{"compound": "Na₃AuO", "space_group": "Pm-3m, #221", "system": "(001)-plane biaxial strain: +2%", "method": "DFT (PBEsol)", "minimum optical phonon frequency ω_min at the Γ point (imaginary modes negative) [cm-1]": 73.39}